CH₃NH₂ adsorbed on Si-terminated MnP-type RhSi(011) (axes b < a < c) by detailed balance with unit sticking on rev-vdW-DF2 (remark: this method missed its lab check on binding energies) => log10 of the desorption rate constant in s⁻¹ (200 °C) 2.3, log10 of the desorption rate constant in s⁻¹ (300 °C) 4.7, log10 of the desorption rate constant in s⁻¹ (400 °C) 6.4